Calculations on a surface Hf atom (bonded to 4 O, and to O and F of the adsorbate; 0.8 Å below the adsorbate-free surface's top heavy atom) beside intact adsorbed hexafluoroacetylacetone (enol) on clean m-HfO₂(001) (adsorbed at a surface density of 0.95 × 10¹⁴ per cm²) with r2SCAN ΔSCF on r2SCAN+rVV10 geometries (remark: its lab check passed, but had no case like this; the surface is metastable, as it has a lower form; its calibration, in a metal, may not carry over; at best metastable, as a reacted form is lower; a bond of the surface opens; less sure for a transition metal in a compound) yield a Hf 4f7/2 binding energy (referenced to the vacuum level of the adsorbate-free surface, calibrated to one measured line) of 22.43 eV.